crystal & space group & case & method & remark & result \\
\hline
hexagonal lanthanum(III) oxide & P-3m1, #164 & tin substituting for lanthanum, M_tot = 1 μ_B at q = 0, M_tot = 0 μ_B at q = -1 & r2SCAN & one charge is never the lowest (negative U); such barriers missed their lab check, and real ones can be far lower & classical electron-capture energy barrier from the crossing of the configuration-coordinate curves, initial charge 0 0.29 eV; nonradiative electron capture barrier in the Marcus approximation, charge state 0 before capture 0.26 eV \\
α-quartz SiO2 & P3221 & C on O's site next to a vacancy of O, net spin 1 μB at charge -1 and 0 μB at charge -2 & HSE06 & such barriers missed their lab check, and real ones can be far lower & classical electron-capture energy barrier from the crossing of the configuration-coordinate curves, initial charge -1 0.00 eV; nonradiative electron capture barrier in the Marcus approximation, charge state -1 before capture 0.00 eV \\
beta-Si3N4 & P63/m & Tc on Si's site, net spin 1 μB at charge 0 and 0 μB at charge -1 & r2SCAN & such barriers missed their lab check, and real ones can be far lower & classical electron-capture energy barrier from the crossing of the configuration-coordinate curves, initial charge 0 1.24 eV; nonradiative electron capture barrier in the Marcus approximation, charge state 0 before capture 1.19 eV; activation barrier for capture of a hole at charge -1, Marcus model 1.54 eV \\
4H-carborundum & - & complex of a carbon monovacancy and vanadium substituting for silicon, on h-site C and h-site Si, spin moment 1 μB for charge +2 and 2 μB for charge +1, metastable state at charge +2 & DD-r2SCAN & such barriers missed their lab check, and real ones can be far lower & classical activation energy for hole capture at charge +1, from the CC diagram 0.02 eV; activation barrier for capture of a hole at charge +1, Marcus model 0.02 eV \\
monoclinic gallia & - & hydrogen–zinc complex (H_i–Zn_Ga), Ga site surrounded by 4 O atoms averaging 1.84 Å away, m_tot(q = +1) = 1 μB, m_tot(q = 0) = 0 μB & HSE06 & such barriers missed their lab check, and real ones can be far lower & classical electron-capture energy barrier from the crossing of the configuration-coordinate curves, initial charge +1 0.69 eV \\
zircon-type ZrSiO4 & - & silicon monovacancy, spin-polarized, total moment 0 μB at charge state -2 and 1 μB at charge state -3, not the lowest-energy structure but a metastable one at charge state -3 & HISS & one charge is never the lowest (negative U); such barriers missed their lab check, and real ones can be far lower & classical electron-capture energy barrier from the crossing of the configuration-coordinate curves, initial charge -2 0.00 eV; nonradiative electron capture barrier in the Marcus approximation, charge state -2 before capture 0.00 eV \\
diamond cubic Si & Fd-3m & Au on Si's site next to interstitial Li, net spin 2 μB at charge 0 and 1 μB at charge -1 & DD-r2SCAN & the spin is unsure; the carrier changes its orbital on the way; from an extrapolated curve; such barriers missed their lab check, and real ones can be far lower & classical activation energy for hole capture at charge -1, from the CC diagram 1.02 eV \\
wurtzite AlN & P63mc & Fe on Al's site, net spin 5 μB at charge 0 and 4 μB at charge -1 & r2SCAN & such barriers missed their lab check, and real ones can be far lower & classical electron-capture energy barrier from the crossing of the configuration-coordinate curves, initial charge 0 0.64 eV; nonradiative electron capture barrier in the Marcus approximation, charge state 0 before capture 0.56 eV; activation barrier for capture of a hole at charge -1, Marcus model 2.44 eV \\
theta-aluminium oxide & - & aluminum monovacancy, Al site with 4 O ligands, mean bond length 1.77 Å, net spin moment 2 μB when the charge is -1 and 1 μB when it is -2, metastable geometry at charge -2 & HISS & from an extrapolated curve; such barriers missed their lab check, and real ones can be far lower & classical electron-capture energy barrier from the crossing of the configuration-coordinate curves, initial charge -1 1.55 eV; classical activation energy for hole capture at charge -2, from the CC diagram 0.45 eV \\
ZB gallium(III) arsenide & - & vacancy–carbon complex (V_Ga–C_As), M_tot = 2 μ_B at q = -2, M_tot = 1 μ_B at q = -3 & r2SCAN & the pair isn't bound at some charges; from an extrapolated curve; such barriers missed their lab check, and real ones can be far lower & classical activation energy for hole capture at charge -3, from the CC diagram 0.75 eV \\
wurtzite gallium(III) nitride & - & vacancy–calcium complex (V_Ga–Ca_Ga), M_tot = 0 μ_B at q = 0, M_tot = 1 μ_B at q = -1 & HSE06 & from an extrapolated curve; such barriers missed their lab check, and real ones can be far lower & classical activation energy for hole capture at charge -1, from the CC diagram 0.16 eV \\
monoclinic HfO2 & P21/c & Al on Hf's site next to a vacancy of O, on the O site with 4 Hf neighbours at a mean 2.20 Å, net spin 0 μB at charge -1 and 1 μB at charge -2 & HISS & the pair isn't bound at some charges; such barriers missed their lab check, and real ones can be far lower & classical electron-capture energy barrier from the crossing of the configuration-coordinate curves, initial charge -1 0.12 eV \\
indium gallium zinc oxide & P2/m, #10 & oxygen–aluminum complex (O_i–Al_Ga), cation-ordered structure, total magnetic moment 1 μB for q = +1 and 0 μB for q = 0 & r2SCAN & one charge would lose its carrier to a band; from an extrapolated curve; such barriers missed their lab check, and real ones can be far lower & classical electron-capture energy barrier from the crossing of the configuration-coordinate curves, initial charge +1 0.11 eV; nonradiative electron capture barrier in the Marcus approximation, charge state +1 before capture 0.25 eV; classical activation energy for hole capture at charge 0, from the CC diagram 0.28 eV; activation barrier for capture of a hole at charge 0, Marcus model 0.32 eV \\
ordered Hf0.5Zr0.5O2 & Pc, #7 & vacancy–magnesium complex (V_O–Mg_Hf), O position, neighbour shell 2 Hf + 2 Zr averaging 2.19 Å, spin moment 1 μB at q = -1, 0 μB at q = -2, metastable at q = -1 & DD-r2SCAN & such barriers missed their lab check, and real ones can be far lower & classical electron-capture energy barrier from the crossing of the configuration-coordinate curves, initial charge -1 0.14 eV; nonradiative electron capture barrier in the Marcus approximation, charge state -1 before capture 0.11 eV \\